DFT results

formula; system; functional; result
[SiO2(C2H3O2)(OH)]2− in water; "tetrahedral, singlet, ligand bound by 1 carboxyl O; ligand, in any protonation state: acetate"; B3LYP-D4/C-PCM with no outer waters; "distance from the most positive H to its bonded O atom 0.968 angstrom; zero point energy EZP 189.1 kJ/mol; CN of Si 4"
[Ga(C2H7O7P2)(H2O)4]²⁺(aq); "octahedral, singlet, ligand bound by 2 phosphoryl O, protonated at alcohol O and phosphoryl O ×3; ligand, in any protonation state: 1-hydroxyethane-1,1-diphosphonate"; B3LYP-D4/C-PCM with no outer waters; "distance from the most positive H to its bonded O atom 0.976 angstrom; zero point energy EZP 581.7 kJ/mol; CN of Ga 6"